Computed values

compound  system  method  remark  result
H_i defect in an MIM stack, Pt(111)/a-HfO2/Pt(111)  3.0 Å inside the electrode from interface 1, 9.9×10¹³ per cm²  HSE  one site in one model; run without spin; only its sign was checked against measurements  ΔΦ_B,n (> 0 when the effective work function increases) 0.02 eV
fluorinated β-Ga2O3(010), with 11.6 F per nm²  reaction Ga* + 3 F* + SiH4(g) → Ga vacancy + GaHF2(g) + SiH3F(g) at a top Ga atom (originally bonded to 3 F and 2 O), 1.37 nm² cell  r2SCAN+rVV10  this method missed its lab check on which materials etch; the surface is metastable, as it has a lower form  overall reaction energy per atom removed 4.13 eV
4H-carborundum  C-site vacancy complexed with a Mg-on-Si substitution, on the hexagonal site of C and the quasi-cubic site of Si, net spin 1 μB at charge -1 and 0 μB at charge -2, in a metastable form at charge -1  HSE  such energies were too low in their lab check  vertical optical ionization energy, electron to the conduction band, initial charge state -2 0.78 eV; vertical transition energy for radiative hole capture, initial charge state -2 2.36 eV
Lu-doped wurtzite AlN with Lu on 16.7% of cation sites  (0001) film at -2% biaxial strain, one quasi-random Al40Lu8N48 cell  r2SCAN+rVV10  -  mean Born effective charge of aluminum at right angles to the c axis 2.57 e; average cc component of the Born effective charge tensor of Al 2.69 e; mean Born effective charge of lutetium at right angles to the c axis 2.88 e; average cc component of the Born effective charge tensor of Lu 3.08 e; mean Born effective charge of nitrogen at right angles to the c axis -2.63 e; average cc component of the Born effective charge tensor of N -2.76 e
CH2NCH2* fragmentation step giving CH2N* + CH2* on a HfN(100) slab with an Hf/N mixed termination  -  rev-vdW-DF2  not checked against measurements; the program warned about an electronic state  ΔE_rxn (species adsorbed separately) 0.40 eV
HCl adsorbed on Si-terminated MnP-type RhSi(011) (axes b < a < c)  -  rev-vdW-DF2  -  Cl–H bond length in the adsorbate 1.34 angstrom
amorphous Si3N4 (NH2: 4.3 nm⁻², NH: 4.3 nm⁻²)  O atom (bonded to C and Hf; accepting an H bond from N; one of 3 alike) of intact adsorbed Hf(OMe)4, coverage 0.86 per nm²  HSE06 ΔSCF on r2SCAN+rVV10 geometries  not checked against measurements; one small patch, and a learned potential made the glass; the surface is metastable, as it has a lower form  O 1s BE shift (ref. O bound to C and Hf in Hf(OMe)4 vapor) -1.43 eV
CHCHCHCCH on Si-terminated CoSi2(111)  -  rev-vdW-DF2  this method missed its lab check  formation energy relative to CH4(g) and H2(g) 5.45 eV